DFT results

Calculations on clean beta-phase Si$_3$N$_4$(0001) substrate after GeH$_4$ adsorption (coverage 0.67 per nm², reacted: split into GeH3 (on N and Si) and H (on Si), 1 Ge-H bond opened) with rev-vdW-DF2//r2SCAN+rVV10 (remark: not checked against measurements; the surface is metastable, as it has a lower form; other products may be lower) yield an adsorption energy of the reacted state relative to the gas-phase molecule (negative if exothermic) of -3.20 eV. With r2SCAN+rVV10, we obtain for WCl$_5$ adsorbed on fluorinated β-Ga$_2$O$_3$(010) with 2.9 terminal and 8.7 bridging F per nm² (coverage 0.73 per nm², reacted: split into WCl4 (on F and Ga) and Cl (on Ga), 1 W-Cl bond opened) (remark: not checked against measurements; the surface is metastable, as it has a lower form; other products may be lower) an adsorption energy of the reacted state relative to the gas-phase molecule (negative if exothermic) of -2.58 eV. Calculations on Ti(NMe2)4 adsorbed on GaN(0001), with OH on three in four of the top Ga atoms and H2O on the rest (coverage 0.95 per nm², reacted: TiC8H25N4 (with H from the surface, on O)) with HSE06-D3//r2SCAN+rVV10 (remark: not checked against measurements; the slab has an unscreened polarization field; the surface is metastable, as it has a lower form; other products may be lower) yield an adsorption energy of the reacted state relative to the gas-phase molecule (negative if exothermic) of -1.22 eV. Calculations on NF3 adsorbed on hydroxylated bixbyite In2O3(111), with 3.4 bridging OH per nm² (coverage 0.56 per nm², reacted: split into NO (with O from the surface, on O) and 3 × F (on In), 3 F-N bonds opened) with ωB97M-V//r2SCAN+rVV10 (remark: not checked against measurements; other products may be lower) yield an adsorption energy of the reacted state relative to the gas-phase molecule (negative if exothermic) of -5.54 eV.